| formula | symmetry | functional | result |
|---|---|---|---|
| hexagonal NiSb$_2$Y$_6$ | P-62m | r2SCAN+rVV10 | plasma frequency 2.22 eV; rms Fermi velocity 3.00 ×10⁵ m/s; resistivity times mean free path 32.0 ×10⁻¹⁶ Ω m²; lowest plasma frequency 1.38 eV; highest plasma frequency 3.32 eV; resistivity times mean free path along best axis 15.0 ×10⁻¹⁶ Ω m² |
| orthorhombic Pd$_2$SiYb | Pnma | r²SCAN | plasma frequency 2.38 eV; rms Fermi velocity 1.47 ×10⁵ m/s; resistivity times mean free path 22.9 ×10⁻¹⁶ Ω m²; lowest plasma frequency 1.85 eV; highest plasma frequency 2.93 eV; resistivity times mean free path along best axis 17.4 ×10⁻¹⁶ Ω m² |
| NiCu | P-3m1 | r²SCAN | plasma frequency 5.62 eV; rms Fermi velocity 3.90 ×10⁵ m/s; resistivity times mean free path 7.59 ×10⁻¹⁶ Ω m²; lowest plasma frequency 5.01 eV; highest plasma frequency 5.90 eV; resistivity times mean free path along best axis 6.49 ×10⁻¹⁶ Ω m² |
| YPtSi3 | P2/m | r²SCAN | plasma frequency 3.82 eV; rms Fermi velocity 6.76 ×10⁵ m/s; resistivity times mean free path 24.5 ×10⁻¹⁶ Ω m²; lowest plasma frequency 2.39 eV; highest plasma frequency 4.64 eV; resistivity times mean free path along best axis 17.5 ×10⁻¹⁶ Ω m² |
| La4CO3 | Cmmm | r²SCAN | plasma frequency 4.65 eV; rms Fermi velocity 6.93 ×10⁵ m/s; resistivity times mean free path 16.3 ×10⁻¹⁶ Ω m²; lowest plasma frequency 4.50 eV; highest plasma frequency 4.81 eV; resistivity times mean free path along best axis 15.3 ×10⁻¹⁶ Ω m² |
| tetragonal MgPd$_5$S | P4/mmm | r²SCAN | plasma frequency 3.22 eV; rms Fermi velocity 4.07 ×10⁵ m/s; resistivity times mean free path 22.2 ×10⁻¹⁶ Ω m²; lowest plasma frequency 2.97 eV; highest plasma frequency 3.67 eV; resistivity times mean free path along best axis 21.0 ×10⁻¹⁶ Ω m² |
| LaY6Te8 | Fm-3m | r2SCAN+rVV10 | plasma frequency 3.85 eV; rms Fermi velocity 6.32 ×10⁵ m/s; resistivity times mean free path 22.2 ×10⁻¹⁶ Ω m² |
| CrNiRh6 | P4/mmm | r²SCAN | plasma frequency 6.60 eV; rms Fermi velocity 4.94 ×10⁵ m/s; resistivity times mean free path 5.90 ×10⁻¹⁶ Ω m²; lowest plasma frequency 6.40 eV; highest plasma frequency 6.70 eV; resistivity times mean free path along best axis 5.82 ×10⁻¹⁶ Ω m² |